Simulation summary

formula  symmetry  method  calculated VBM–CBM gap [eV]
Cd<sub>4</sub>MgS<sub>4</sub>Se  R3m, #160  HSE  1.8